Computed values

Compound & Space group & Functional & Remark & E_form [eV atom⁻¹] \\
\hline
Lu2AlSi2 & Immm & PBEsol & - & -0.75 \\
RbNa2P & R3m & LDA & doubtful: it includes the strain energy of another functional's geometry & -0.28 \\
CaScMg4Cu4 & P-1 & MS-PBEl & doubtful: it includes the strain energy of another functional's geometry & -0.06 \\
Ba2LuBiO6 & C2/m & LDA & doubtful: it includes the strain energy of another functional's geometry & -2.77 \\
Ti5Ir6Al & Immm & HSE06 & - & -1.10 \\
Pb2CdZnSe4 & Pmmm & vdW-DF2 & - & -0.47 \\
Zr2TiTaS8 & P-3m1 & rev-vdW-DF2 & - & -1.48 \\
Ge3Si2C & Cm & HSE06 & doubtful: it includes the strain energy of another functional's geometry & 0.28 \\
BaGaP2O8 & C2/m & PBEsol & - & -2.36 \\
Y3Sc3C2 & C2 & LDA & doubtful: it includes the strain energy of another functional's geometry & -0.20 \\
Co4AuGa5 & P4/mmm & MS-PBEl & doubtful: it includes the strain energy of another functional's geometry & -0.26 \\
Sn3HfO8 & C222 & PBEsol & - & -2.12 \\
Ti2GaN & R-3m & RPA@PBEsol & doubtful: it includes the strain energy of another functional's geometry & -1.17 \\
BaZrGeO5 & C2/c & PBEsol & - & -2.83 \\
HgCdZn2TeSe3 & Pm & HSE06 & - & -0.61 \\
C16H15 & P-1 & HSE06+D3(BJ) & doubtful: the cell isn't fully relaxed & -0.06 \\